DFT results

ordered PbS$_{0.6}$Se$_{0.4}$ (space group R$\bar{3}$m), -3% [0001] uniaxial strain | optB88-vdW | mean atomic volume: 28.9 Å³ per atom
ordered Sn$_{0.5}$Si$_{0.5}$O$_2$ (space group I$\bar{4}$) | DFT-r2SCAN | formation enthalpy: -2.24 eV/atom